Calculated properties

DLPNO-CCSD(T)/CBS//B3LYP-D4 plus ωB97M-V/SMD solvation predicts that the aqueous cleavage of the In-P bond of In(OH)2(H2O)-PH2 (a cluster model of InP) by OH⁻ (no further explicit waters, etchant at 1 mol/L, hydrolysis) (remark: this method missed its lab check; in ωB97M-V/SMD it lies below a neighboring minimum, so is no barrier from that side; includes the metal's uptake of water; the metal may hold too few waters; with so few waters the separated reactants lie too high, so the etchant seems too reactive) has a Gibbs free energy change from the isolated reactants to the second transition state (hydrogen transfer) at 25 °C of 16.0 kJ mol⁻¹.

r²SCAN predicts that the Σ = 5 (210) symmetric tilt boundary about [001] in fcc copper decorated with substitutional manganese (one Mn atom per 0.14 nm² of GB area, tension normal to the GB at 0 K, lateral lattice parameters fixed, 30-site bicrystal, minimum width 3.6 Å, GB spacing 12 Å, strain relative to the length of the clean bicrystal) has a length of the most elongated Cu–Cu bond at 0% strain of 2.33 angstrom and a radius of the largest cavity at a strain of 0%, from its centre to the nearest nucleus of 2.0 angstrom.

r²SCAN gives a Ga atom (bonded to 5 O; 3.98 Å from the defect) at an O vacancy holding one H (charge -1; as H on metal; the missing O was bonded to 2 In and 2 Ga; nearest metals Ga at 1.9 Å, In at 2.1 Å, In at 2.2 Å, Ga at 2.3 Å and Ga at 3.6 Å) in amorphous oxide of In and Ga in the atomic ratio 1:1 (remark: such values missed their lab check; a learned potential made the glass; metals trap two of the electrons, and in HSE06 such forms are almost never as stable as charge +1) a ⁷¹Ga NMR quadrupolar coupling parameter C_Q of 21.5 MHz and an electric-field-gradient (EFG) asymmetry η of 0.22.

r2SCAN+rVV10 gives a Cl atom (in Cl3Zr; bonded to Zr; accepting an H bond from O; one of 3 alike) of the adsorbed product of the step O-H* + ZrCl4 → O-ZrCl3* + HCl on hydroxylated wurtzite ZnO(10-10) bearing terminal OH, bridging OH and H2O at 3.0, 3.0 and 3.0 per nm² respectively (0.75 nm⁻² coverage) (remark: the product may have lower forms) a bond distance R(Cl–Zr) of 2.49 angstrom, a H-bond distance as acceptor, measured to the H on the donor O of 2.32 angstrom and a height z (z = 0 at the top heavy atom of the adsorbate-free surface) of 1.0 angstrom.

DD-PBE0 predicts that fluorine interstitial defect in amorphous In-Ga-Zn oxide of metal composition In:Ga:Zn = 3:1:1 (site where it relaxes to a fluoride ion in the -1 charge state, d(F–In) = 2.24, 2.35, 2.47 Å, EF = EC, μ_F = ½E(F2)) (remark: a learned potential made the glass; not checked against measurements; one site in one model) has a defect formation energy, q = -1 of -3.39 eV.

r²SCAN gives the 15 O atoms (those within 4 Å of the defect) at an O vacancy (charge 0; the missing O was bonded to 3 In; nearest metals In at 1.7 Å, In at 2.0 Å, In at 2.2 Å, In at 3.2 Å and In at 3.3 Å) in amorphous oxide of In and Ga in the atomic ratio 2:1 (remark: not checked against measurements; a learned potential made the glass) an average initial-state O 1s BE shift vs. the same atoms in the defect-free cell of 0.13 eV.

BEEF-vdW on rev-vdW-DF2 geometries gives an ordered monolayer of the carboxylic acid C7H6O2 (R-COOH → RCOO* + H*, R = phenyl, H* on a surface anion) on clean rutile GeO2(110) (Γ = 4.2 molecules nm⁻², 3/cell) (remark: not checked against measurements; sensitive to the slab's thickness) an energy of reaction per attached molecule starting from the unfunctionalised substrate and the gas (negative if downhill) of -1.48 eV.

HISS gives O interstitial (O_i) near the interface, o-HfO2(100) on a-SiO2 (0.5 Å into amorphous SiO2 from interface 1, bonded to 1 Hf + 1 O at charge +1 and to 1 Hf + 1 Si at charge -2) (remark: one site in one model; the same calculation in HSE06 missed its lab check) a U_eff (q = 0) of 0.37 eV and a U_eff (q = -1) of -0.88 eV.

PBEsol on HSE06 geometries gives N on O's site next to Ta on Zr's site in monoclinic ZrO2 (P21/c) (charge -1, spin 1/2, on the O site with 4 Zr at a mean 2.21 Å, about C1 symmetry, nucleus: Zr with 7 O at 2.05 to 2.29 Å, 3.48 Å from the atom with the most spin) (remark: not checked against measurements) an e²qQ/h (⁹¹Zr) of -20.1 MHz.

r2SCAN molecular dynamics predicts that the recoil ejection of Si(OH) from the surface of amorphous SiO2 with 1.4 free OH groups per nm² (20.29 eV recoil of Si(OH) as a whole along the outward surface normal, 3 Si-O bonds to the surface, Si 1.05 Å below the highest atom, 1.45 nm² cell, 0 K, single trajectory, departing fragment = kicked atoms plus any ligands still attached, minus any atoms that broke away) (remark: a learned potential made the glass) has a departing fragment's kinetic energy normal to the surface at 90.88 fs of 0.97 eV and a departing fragment's kinetic energy normal to the surface at 126.61 fs of 0.21 eV.

HSE predicts that C on Si's site near the interface of nitrided SiO2 on the polar faces of 4H-SiC (1.1 Å into the 4H-SiC from interface 2, the C face, (000-1), of 4H-SiC against nitrided SiO2, at a site bonded to 2 C + 2 N) (remark: one site in one model; one charge is only metastable; its depth differs with its charge; this method missed its lab check) has a (-3/-4) charge transition level above the VBM of amorphous SiO2 of 6.17 eV and an Ec − E(-3/-4), amorphous SiO2 of 1.30 eV.

PBEsol on HSE06 geometries predicts that Ca on Ga's site next to Ge on Ga's site in wurtzite GaN (P63mc) (charge +1, spin 1/2, about C1 symmetry, nucleus: Ga with 4 N at 1.93 to 1.95 Å, 3.37 Å from the atom with the most spin) has a ⁶⁹Ga nuclear quadrupole coupling eQV_zz/h of -2.52 MHz and a spin density integrated over the atom's Voronoi cell of -0.001 electrons.

r2SCAN on HSE06 geometries predicts that a F–F defect pair (F_{O}–F_{O}) in ordered Hf0.5Zr0.5O2 (Pc) (polar orthorhombic phase, Hf, Zr alternating by (001) plane, charge +1, spin 1/2, O site (1 Hf, 2 Zr, mean 2.11 Å) plus O site (2 Hf, 1 Zr, mean 2.11 Å), approx. C1 symmetry) (remark: this charge is never the stable one) has a summed spin population Σρ(F) of 0.03 electrons, a summed spin population Σρ(Hf) of 0.11 electrons, a summed spin population Σρ(O) of 0.26 electrons and a summed spin population Σρ(Zr) of 0.59 electrons.

HSE06-D3(BJ)//r2SCAN+rVV10 gives the reaction Sn* + CH3SH(g) → Sn(SCH3)* + H* (on O) at a top Sn atom (originally bonded to 5 O) on pristine rutile SnO2(110) (1.29 nm² supercell) (remark: not checked against measurements; sensitive to the slab's thickness) a reaction energy of the ligand uptake step of -2.42 eV.

r2SCAN+rVV10 gives a free-standing (110) film of 6 cation layers cut from rutile (P42/mnm) GeO2 (2×1 cell, bare, doped with 1 Hf for Ge per 36 Å² cell, dopants in the outermost cation layer) (remark: this method missed its lab check) a segregation energy from the film's middle (negative if favorable) of -0.227 eV per Hf.

RPBE//rev-vdW-DF2 gives SiH2Cl2* → SiH2Cl* + Cl* on NiSi2(111), Si-terminated, 5.2 CH2CHCH2 nm⁻² precoverage (supercell area of 1.15 nm²) (remark: the surface itself rearranges; the layer has a lower arrangement that the search missed; the layer rearranges into a higher form than its reference, and a lower one may exist; the search may have missed a lower arrangement of the layer; the barrier may be too low, as DFT didn't follow the whole path; the reactant is unbound in this method, so this means little) a transition-state energy relative to the adsorbed reactant of 2.12 eV.

rev-vdW-DF2//r2SCAN+rVV10 predicts that hexafluorobutadiene adsorbed on Si(111), with one Cl on each top Si atom (associative (non-dissociative) adsorption at 0.87 nm⁻²) (remark: not checked against measurements) has an adsorption energy, defined as E(adsorbate/surface) − E(surface) − E(free adsorbate) of -0.27 eV.

GGA-PBEsol predicts that iridium volume diffusion in crystalline fcc rhodium (remark: the same calculation in r2SCAN missed its lab check) has a total activation energy for diffusion of 4.44 eV.

r2SCAN+rVV10 gives the reaction Si-Si + H2 → Si-H + H-Si of one molecule with one Si-Si bond in a-SiOₓ (x = 1.5, Si44O66 model) (at one 2.41 Å bond picked as typical, with the attacked Si bonded to 4 Si, and the leaving Si to 2 O and 2 Si at angles of 102°, 110° and 118° to the bond, at the transition state) (remark: the glass is a bond-switching model; other bonds change too) a net charge on the attacked Si by Bader partitioning of 0.40 e, a leaving Si Bader charge of 2.24 e, a Bader charge on the attacking H atom of the molecule of -0.48 e and a net Bader charge on the transferring H of -0.46 e.

r²SCAN gives S on the Zn site in cubic ZnS (charge +2, Cs symmetry, further mode above the host's phonon bands: the 7th highest of 7 calculated, largest on an S with 4 Zn as neighbours) (remark: the structure may be metastable in r2SCAN; the ground state's spin is unsure; the defect has a further local mode, which wasn't calculated) a harmonic wavenumber ν̃ of 361 1/cm.

TASK on r2SCAN geometries predicts that MgZnO2 (Pmc21) with W on 6.25% of the Zn sites (1.3×10²¹ cm⁻³) (ordered alloy, periodic array of neutral dopants, at the undoped r2SCAN lattice, site symmetry 1, no spin-orbit coupling) (remark: not checked against measurements; another form is close in energy, and other methods may prefer it) has a mean energy of the second-lowest minority-spin W d level in the conduction band relative to the VBM of 6.38 eV, a lower edge of the second-lowest minority-spin W d band in the conduction band relative to the VBM of 5.87 eV, a highest energy of the second-lowest minority-spin tungsten d level in the conduction band above the valence-band top of 6.83 eV, a fractional occupancy of the second-lowest W d-derived level in the conduction band, minority spin of 0.0 % and a W projection of the second-lowest W d level in the minority-spin conduction band of 46 %.

r2SCAN-D4//ωB97X-D3(BJ) gives the gas-phase reaction Co(acac)2 + BCl3 → Co(acac)Cl + BCl2OC(CH3)(CHC(CH3)(O)) (acac: acetylacetonate) (remark: not checked against measurements) a ΔH≠ at T = 298 K, quartet spin surface, step 1 of 2, relative to separated reactants of -26.8 kJ mol⁻¹.

r2SCAN+rVV10 predicts that the reaction SiH2Cl2(g) + Cl* → H* + SiHCl3(g) (exchange with a surface group; the two bonds swap partners) at a surface Ge atom on (2×1) phase of Cl-covered Ge(001) (2.56 nm² supercell) (remark: not checked against measurements) has an E_ads of the unreacted molecule (negative = bound) of -0.24 eV, an E(separated products) − E(separated reactants) of -0.32 eV, a pre-desorption reaction energy, from separated reactants to adsorbed products of -0.46 eV and an energy of desorption of the gaseous product of 0.14 eV.

rev-vdW-DF2 predicts that the reaction Al(CH3CH(CH2)CH3)2(Me-amd)* → Al(CH3CH(CH2)CH3)(Me-amd)* + CH3CH(CH2)CH3* on Al-terminated Ni2Al3(10-11) (Me-amd: N,N'-dimethylacetamidinate) (remark: the barrier may be too low, as DFT didn't follow the whole path) has a length of the breaking Al-C bond in the transition state of 2.57 angstrom, a ν‡ (magnitude of the imaginary frequency, fixed slab) of 49 1/cm, a transition-state net Bader charge of the adsorbate of -2.57 e and a zero-point vibrational energy correction to the forward reaction barrier of -0.03 eV.